First-principles data

According to r²SCAN ΔSCF on r²SCAN+rVV10 geometries, a surface O atom (bonded to Si, and to Si of the adsorbate; 0.1 Å above the adsorbate-free surface's top heavy atom) beside the adsorbed product of the step O-Si(SiCl3)Cl2* + H → O-Si(SiCl3)Cl* + HCl (earlier: Si2Cl6 binds at O-H and loses Cl as HCl; SiCl3 = trichlorosilyl) on α-cristobalite SiO2(101) surface with 4.9 single silanol groups per nm² (coverage 0.61 per nm²) (remark: its lab check passed, but had no case like this; the product may have lower forms) has an O 1s binding energy (referenced to the vacuum level of the adsorbate-free surface, calibrated to one measured line) of 537.94 eV, a XPS chemical shift of O 1s from the substrate component of -0.03 eV, an initial-state contribution to the substrate-referenced oxygen 1s binding-energy shift of 0.30 eV and a final-state contribution to the O 1s core-level shift relative to the substrate peak of -0.33 eV.
At the PBEsol ΔSCF on r²SCAN+rVV10 geometries level, a surface O atom (bonded to Hf, and to Hf of the adsorbate; 0.1 Å above the adsorbate-free surface's top heavy atom) beside the adsorbed product of the step O-H* + O-Hf(MeCp)2(OMe)* → (O)2Hf(MeCp)2* + MeOH (earlier: Hf(MeCp)2Me(OMe) binds at O-H and loses Me as CH4) on hydroxylated (-111) face of monoclinic-phase HfO2 bearing 2.3 terminal and 2.3 bridging OH groups per square nanometer (coverage 0.76 per nm²) (remark: its lab check passed, but had no case like this; the product may have lower forms) shows an O 1s binding energy (referenced to the vacuum level of the adsorbate-free surface, calibrated to one measured line) of 534.70 eV and a XPS chemical shift of O 1s from the substrate component of -0.65 eV.
According to HSE06 ΔSCF on r²SCAN+rVV10 geometries, a surface O atom (bonded to H and 2 Al, and to Hf of the adsorbate; donating 2 H bonds to O; level with the adsorbate-free surface's top heavy atom; one of 3 alike) beside intact adsorbed HfBr4 on hydroxylated alpha-phase Al2O3 (0001) with 15.3 × 10¹⁴ bridging OH groups per cm² (coverage 0.73 per nm²) (remark: its lab check passed, but had no case like this) has an O 1s binding energy (referenced to the vacuum level of the adsorbate-free surface, calibrated to one measured line) of 536.10 eV and a XPS chemical shift of O 1s from the substrate component of 1.94 eV.